Calculated properties

AgCu2Al3 (space group P2/m), (110) surface, 9.5 Å film by GGA-PBEsol => density of states within about 0.2 eV of the Fermi level 0.259 states/eV per atom
Mn2ZnAl (space group P4/mmm) by GGA-PBEsol => density of states within about 0.2 eV of the Fermi level 0.727 states/eV per atom, mean Fermi velocity 3.599 10⁵ m/s, spin polarisation near the Fermi level -50.97 %, largest spin moment on one atom 2.622 μB
(010)-oriented CrB-type zirconium monosilicide surface, 14.9 Å slab by WC => density of states within about 0.2 eV of the Fermi level 0.688 states/eV per atom
YGa₂, film with its surfaces parallel to the (11-20) planes, ≈13 Å thick, Ga → Pb substitution at the outermost Ga sites by WC => density of states within about 0.2 eV of the Fermi level 0.479 states/eV per atom
AuGa (space group Pnma) by r2SCAN meta-GGA => density of states within about 0.2 eV of the Fermi level 0.223 states/eV per atom
(110)-oriented ordered NiGe₀.₅Si₀.₅ surface (space group #25), 9.0 Å slab by GGA-PBE => density of states within about 0.2 eV of the Fermi level 0.288 states/eV per atom
(11-20)-oriented dimolybdenum nitride surface (space group #166), 5.8 Å slab by GGA-PBEsol => density of states within about 0.2 eV of the Fermi level 0.701 states/eV per atom
MnZn (space group Pm-3m) by WC (remark: not the ground state) => density of states within about 0.2 eV of the Fermi level 0.543 states/eV per atom, mean Fermi velocity 3.029 10⁵ m/s, spin polarisation near the Fermi level -26.80 %, largest spin moment on one atom 2.864 μB; vs experiment: Mn0.50Zn0.50 (alloy, β1, CsCl type, Pm-3m): ordered moment = 3.4 μB (for Mn, canted, total Mn moment, neutron diffraction)
HgCd (space group R-3m), (11-20) surface, 3.5 Å film by GGA-PBE => density of states within about 0.2 eV of the Fermi level 0.459 states/eV per atom
tetragonal YBa2Cu3O6 (space group P4/mmm), (101) surface, 7.4 Å film by r2SCAN meta-GGA => density of states within about 0.2 eV of the Fermi level 0.515 states/eV per atom
(10-10)-oriented iron monoselenide surface (space group #194), 6.4 Å slab by GGA-PBEsol => density of states within about 0.2 eV of the Fermi level 1.235 states/eV per atom, spin polarisation near the Fermi level -48.89 %, largest spin moment on one atom 1.784 μB
NiB (space group Cmcm), (001) surface, 5.9 Å film by r2SCAN meta-GGA => density of states within about 0.2 eV of the Fermi level 0.299 states/eV per atom
(010)-oriented Nb₂GeS surface (space group #44), 6.9 Å slab by GGA-PBE => density of states within about 0.2 eV of the Fermi level 0.469 states/eV per atom
HfZrTiN3 (space group Imm2) by GGA-PBEsol => density of states within about 0.2 eV of the Fermi level 0.375 states/eV per atom
(11-20)-oriented WMoN surface (space group #160), 7.2 Å slab by r2SCAN meta-GGA => density of states within about 0.2 eV of the Fermi level 0.733 states/eV per atom
(111)-oriented L12 Pd₃Fe surface, 8.8 Å slab by LDA (VWN) => density of states within about 0.2 eV of the Fermi level 0.916 states/eV per atom, spin polarisation near the Fermi level -47.07 %, largest spin moment on one atom 3.236 μB